First-principles data

| Compound | System | Method | Remark | E_ea relative to the bulk conduction-band edge (positively polarised face) [eV] | Bulk-referenced electron affinity (negative polarization face) [eV] |
|---|---|---|---|---|---|
| unsupported 8-cation-layer (101) slab cleaved from ferroelectric o-ZrO2 (Pca21) | polar axis: c, biaxial strain: +1.5%, adsorbates per 38 Å² cell: 1 OH⁻ (positive face) + 1 H⁺ (negative face) | one-shot HSE06 on r2SCAN+rVV10 orbitals and geometries | not checked against measurements; sensitive to the arrangement of H; the k-mesh can miss a band edge | 2.62 | 1.18 |